Calculated properties

LDA predicts that O-site C (site 4 of 5) in monoclinic indium vanadate (space group #12) (1/16 substitution) (remark: doubtful: differences from other cells or methods may come from unequal k-meshes, smearings or other settings) has a maximum spin magnetic moment on a single atom of 1.398 μB. r²SCAN predicts that Zr-site Nb in ZrTiAu6 (space group #12) (1/4 substitution) has a unit cell dimension a of 8.649 Å, a lattice parameter b of 4.333 Å, a unit cell dimension c of 8.652 Å, a ⟨d_NN⟩ (dopant site, 12-fold coordination) of 2.909 Å and a volume change per atom of -0.671 %. PET-OMat-S (machine-learned potential) gives a neutral Sb vacancy in BaSrAg2Sb2 (space group #164) (24-site supercell, all Δμ = 0 relative to the elemental phases) a defect formation energy of 2.64 eV. r²SCAN gives PdGeBi(001) surface (space group #12) (15.0 Å thick film) a N(E) within ~0.2 eV of E_F of 0.417 states/eV per atom. SG4 predicts that a (010) film of Nb3Ru (about 9 Å thick ({110} on the underlying cubic axes)) has an E_vac − E_F of 4.41 eV. r²SCAN gives the (11-20) surface of Ni3InBi (space group P-6m2) (4.3 Å film) an average nearest-neighbor distance of 2.506 Å, a slab thickness d between the centres of the outermost atoms of 3.013 Å and a minimum distance between any two atoms of 2.464 Å. r²SCAN gives Se substituting for P in BaCu4P2 (space group C2/m) (1 in 10) a unit cell dimension a of 3.962 Å, a lattice parameter b of 15.28 Å, a unit cell dimension c of 4.034 Å, a ⟨d_NN⟩ (dopant site, 4-fold coordination) of 2.466 Å and a volume change per atom of 0.809 %. HSE06 gives a (010)-oriented surface of Li2ZnGeO4 (lithium zinc germanate) (space group #31) (11.0 Å thick film) an average nearest-neighbor distance of 1.819 Å, a slab thickness d between the centres of the outermost atoms of 8.936 Å and a minimum distance between any two atoms of 1.747 Å. HISS gives Sc2IrCoGa4 (space group #38) a N(E) within ~0.2 eV of E_F of 0.470 states/eV per atom. r²SCAN+SOC predicts that CeRuSn(001) surface (space group #12) (9.6 Å thick film) (remark: doubtful: the average over energy may be far from the value at the Fermi level itself, and can even change the other way) has a N(E) within ~0.2 eV of E_F of 0.853 states/eV per atom. r²SCAN gives Ag2CrGaF8(010) surface (space group #65) (11.4 Å thick film) a magnetic moment per atom of 0.25 μB/atom. vdW-DF3-opt1 predicts that ZrAuGe2 (space group #12) has a N(E) within ~0.4 eV of E_F of 0.456 states/eV per atom. r²SCAN predicts that Ga-site W in InGaZnO4 (IGZO) (space group #160) (1/4 substitution) has a unit cell dimension a of 3.358 Å, a unit cell dimension c of 25.97 Å, a ⟨d_NN⟩ (dopant site, 5-fold coordination) of 1.983 Å and a volume change per atom of 3.687 %. PBEsol+SOC gives N substituting for O in CaZrTeO6 (space group P312) (1 in 18) a net spin magnetisation per cell of 1 μB, a maximum spin magnetic moment on a single atom of 0.549 μB and a largest orbital moment magnitude on any atom of 0.001 μB. PBEsol predicts that CsCl2 (space group #139) has a calculated E_g (direct) of 2.534 eV. LDA gives Ag2HgGeS2Te2(110) surface (space group #42) (15.0 Å thick film) an ionisation energy of 5.07 eV. HSE06 gives TaNbNi(100) surface (space group #70) (3.8 Å thick film) a calculated band gap of 0.00 eV. r²SCAN gives Ag4Al5(100) surface (space group #2) (4.0 Å thick film) a γ_surf of 1.06 J/m². rMS-RPBEl predicts that neutral interstitial Ga in InGa4AsSb4 (space group #160) (supercell of 30 atoms) has a N(E) within ~0.4 eV of E_F of 0.154 states/eV per atom. PBEsol gives GaAl3N2As2 (space group #156) a N(E) within ~0.4 eV of E_F of 0.131 states/eV per atom. TASK predicts that O-site B in lithium niobite (LiNbO2) (1/16 substitution) has a net spin magnetisation per cell of 0.920 μB and a maximum spin magnetic moment on a single atom of 0.256 μB. PBEsol gives Hf4Fe4Ir2Rh2AlIn3 (space group #42) a V/N of 15.2 Å³/atom. HSEsol gives Fe5WSi4(110) surface (space group #123) (5.8 Å thick film) (remark: doubtful: it includes the strain energy of another functional's geometry) a γ_surf of 3.06 J/m². r²SCAN+SOC predicts that ZnAuAg3 (space group #8) (remark: doubtful: it includes the strain energy of another functional's geometry) has an energy relative to the composition-weighted average of Au2Ag3 and Zn2Ag3 in their C2/m forms of -21.20 meV per atom.